[r²SCAN+rVV10] amorphous SiO₂ with a surface OH density of 4.1 nm⁻², band of the torsion of OH bonded to Hf (one mode per cell) at the reacting site before the step O-H* + O-Hf(OH)3* → (O)2Hf(OH)2* + H2O (earlier: HfCl4 binds at O-H and loses Cl as HCl, then H2O replaces the grafted group's Cl with OH, releasing HCl (three times)), 1.5 nm² cell (remark: such values missed their lab check in r2SCAN+rVV10; one small patch, and a learned potential made the glass; less sure, as it couples to atoms that were held): harmonic vibrational wavenumber ν̃ = 498 cm⁻¹, harmonic frequency ω of the deuterated analog (D for H) = 360 cm⁻¹
[DFT-PBEsol] pristine Si(001)(2×1), band of the bend of GeH bonded to three Si (2 modes per cell) at the reacting site after the step H2O(g) → OH* + H* (at the two atoms of one dimer (bare Si and bare Ge)), 2.4 nm² cell (remark: the product may have lower forms): intensity-weighted mean harmonic frequency = 541 cm⁻¹